## tetragonal ZnCdMg30O32 [P4/mmm]
r2SCAN results
D_calc: 3.90 g/cm^3
formation energy ΔEcp relative to the most competing phases: 17 meV per atom
cohesive energy of the solid: 5.12 eV atom⁻¹

## orthorhombic Ti2FeO5 [Cmcm], temperature: 300, mass of: Ti, mass: 157.2
Boltzmann equation in r2SCAN+U, with Ti's mass set to 157.2 results
remark: without scattering by spins
r2SCAN+U phonon thermal conductivity in the b direction at room temperature from the Boltzmann transport equation with one element's atomic mass changed: 6.49 W m-1 K-1
κph ∥ c (300 K, phonon BTE, r2SCAN+U, mass of one atomic species changed): 5.95 W m-1 K-1

## (110)-oriented tetragonal NiSb2O6 surface [P4_2/mnm]
r2SCAN results
ionisation energy: 6.9 eV

## rhombohedral GaLaSe2 [R-3m]
r2SCAN results
net magnetic moment μ: 0.0 μ_B/atom

## triclinic InZn3AgS5 [P1]
AMSET without the carriers' screening of phonons (r2SCAN's bands fitted to HSE06's, with spin-orbit coupling) results
POP share of the total electron scattering rate at 600 K (pure crystal): 96 %
best-to-worst-axis S²σ ratio at 600 K from AMSET, at the electron concentration that maximizes the best-axis S²σ: 1.1
AMSET-calculated best-axis power factor (PF) at 600 K, maximized over electron concentration: 4.0 μW/(cm K²)
electrical conductivity at an electron concentration of 10¹⁹ cm⁻³ and 600 K (AMSET): 95 S/cm
electron mobility at n = 10¹⁹ cm⁻³ and 600 K (AMSET): 59 cm²/(V s)

## BiSeCl [Pnma]
HSE06+D3 results
average volume per atom: 26 Å³ per atom

## (310)-oriented cubic Ir4NaSb12 surface [Im-3]
r2SCAN results
E_surf: 0.9 J m-2

## monoclinic NbTi5C5 [Cm], spin-orbit: if heavy
linear response in r2SCAN results
electron-phonon coupling strength: 0.28

## wurtzite-derived orthorhombic SnZnN2 [Pna2_1]
AMSET without the carriers' screening of phonons (r2SCAN's bands fitted to HSE06's, with spin-orbit coupling) results
AMSET-calculated electron mobility μe at room temperature: 2114 cm²/(V s)
AMSET-calculated power factor (PF) at room temperature, maximised over electron concentration: 5.2 μW/(cm K²)
Seebeck coefficient calculated with AMSET at room temperature and an electron concentration of 10¹⁹ cm⁻³: -72 μV/K
ZT at optimal n-type doping (T = 300 K, assumed κL): 0.15
AMSET-calculated n-type mobility at room temperature along the axis with the second-highest mobility: 2077 cm²/(V s)
Fröhlich scattering rate for electrons in the pristine material at room temperature: 5.1 per ps
experiment: SnZnN2 (amorphous): electron mobility = 2.96 cm²/(V s) (nanostructure, film, 6.5e+18 carriers per cm³, Hall mobility, n-type, annealed at 400 °C, X-ray amorphous, nanocrystalline, Hall effect)

## (100)-oriented tetragonal Ga5PtY surface [P4/mmm]
r2SCAN results
E_surf: 0.9 J m-2

## tetragonal InCu2BS4 [I-4]
r2SCAN results
largest eigenvalue of κ_lat (r2SCAN, phonon BTE, T = 300 K): 4.34 W m-1 K-1

## trigonal AlBiTeO6 [P312]
r2SCAN results
net magnetic moment μ: 0.0 μ_B/atom